{"formula": "V3Sn (100)/TiN (100)", "xc": "r2SCAN+rVV10", "interfacial work of separation [J/m2]": 2.61, "closest atomic contact across the interface [angstrom]": 1.96, "contact potential difference [eV]": 0.755}
{"formula": "Fm-3m Pt(111) on Fm-3m HfO2(111), fit 2", "xc": "r2SCAN+rVV10", "remark": "this method failed a lab check: work of separation", "interfacial work of separation [J/m2]": 1.05}
{"formula": "NbSe2 (0001)/AlN (10-10)", "xc": "r2SCAN+rVV10", "remark": "this method failed a lab check: work of separation", "interfacial work of separation [J/m2]": 0.781}
{"formula": "NdOCl (001)/CaIn2P2 (0001)", "xc": "r2SCAN+rVV10", "interfacial work of separation [J/m2]": 0.603, "closest atomic contact across the interface [angstrom]": 2.64, "interface dipole potential step ΔV [eV]": -0.269}
{"formula": "NaCl (110)/hexagonal MoTe2 (0001)", "xc": "r2SCAN+rVV10", "interfacial work of separation [J/m2]": 0.244, "closest atomic contact across the interface [angstrom]": 3.39, "interface dipole potential step ΔV [eV]": 0.196}
{"formula": "CaZrO3 (001) (orthorhombic perovskite type)–Cu (111) interface", "xc": "r2SCAN+rVV10", "remark": "this method failed a lab check: a work of adhesion's change between two substrates", "interfacial work of separation [J/m2]": 1.06, "work of adhesion (limited to the metal's work of cohesion) [J/m2]": 1.06, "Young contact angle θY [°]": 115}
{"formula": "Ir3Si4 (100)/Cu (111), fit 2", "xc": "r2SCAN+rVV10", "interfacial work of separation [J/m2]": 3.18, "closest atomic contact across the interface [angstrom]": 2.22, "contact potential difference [eV]": -0.0540}
{"formula": "KI (110)/LiAlGe (110)", "xc": "r2SCAN+rVV10", "interfacial work of separation [J/m2]": 0.294, "closest atomic contact across the interface [angstrom]": 2.75, "interface dipole potential step ΔV [eV]": -0.763}
{"formula": "PbTe (110)/LaTaO4 (100)", "xc": "r2SCAN+rVV10", "interfacial work of separation [J/m2]": 0.508, "closest atomic contact across the interface [angstrom]": 2.43, "interface dipole potential step ΔV [eV]": 0.690}
{"formula": "R-3m MgAl2Se4(0001) on R-3m RbHoS2(0001)", "xc": "r2SCAN+rVV10", "interfacial work of separation [J/m2]": 0.198, "closest atomic contact across the interface [angstrom]": 3.79, "interface dipole potential step ΔV [eV]": 1.87}
{"formula": "K2Se3 (010)/BaSe (100)", "xc": "r2SCAN+rVV10", "interfacial work of separation [J/m2]": 0.394, "closest atomic contact across the interface [angstrom]": 3.37, "interface dipole potential step ΔV [eV]": -0.737}
{"formula": "NiCl2 (0001)/MoSe2 (0001)", "xc": "r2SCAN+rVV10", "interfacial work of separation [J/m2]": 0.312, "closest atomic contact across the interface [angstrom]": 3.80, "interface dipole potential step ΔV [eV]": -0.0678}